Sn₂Co₂₁B₆ (space group Fm3̄m) by DFT-r2SCAN → average frequency weighted by the Co partial VDOS 210 cm^-1, average frequency weighted by the Sn partial VDOS 151 cm^-1, average frequency weighted by the B partial VDOS 481 cm^-1
Zr₃Y₄O₁₂ (space group P1) by DFT-r2SCAN → per-axis rms displacement of Y atoms from equilibrium at 298 K 0.064 Å, per-axis rms displacement of Zr atoms from equilibrium at 298 K 0.062 Å, per-axis rms displacement of O atoms from equilibrium at 298 K 0.078 Å